At the r2SCAN meta-GGA level, Y6As2P3Se (C2/m) shows a product of resistivity and electron mean free path along the least favourable axis of 46.3 ×10⁻¹⁶ Ω m².

At the r²SCAN+rVV10 level, Ce6US12 (R-3) shows a product of resistivity and electron mean free path along the least favourable axis of 433 ×10⁻¹⁶ Ω m² and a current spin polarisation P of 100 %.

At the r2SCAN meta-GGA level, La2Pd3Ge (Fmmm) shows a product of resistivity and electron mean free path along the least favourable axis of 30.2 ×10⁻¹⁶ Ω m².

According to r2SCAN meta-GGA, V5As4 (I4/m) has a product of resistivity and electron mean free path along the least favourable axis of 46.4 ×10⁻¹⁶ Ω m².

According to r2SCAN meta-GGA, Tb5Si3B (P63/mcm) has a product of resistivity and electron mean free path along the least favourable axis of 47.4 ×10⁻¹⁶ Ω m².

According to r2SCAN meta-GGA, Mg4GaSn2 (I4/mmm) has a product of resistivity and electron mean free path along the least favourable axis of 34.6 ×10⁻¹⁶ Ω m².

According to r2SCAN meta-GGA, Sc6Sb2TeSe3 (C2/m) has a product of resistivity and electron mean free path along the least favourable axis of 30.3 ×10⁻¹⁶ Ω m².

At the r2SCAN meta-GGA level, LiPt (P-6m2) shows a product of resistivity and electron mean free path along the least favourable axis of 33.3 ×10⁻¹⁶ Ω m².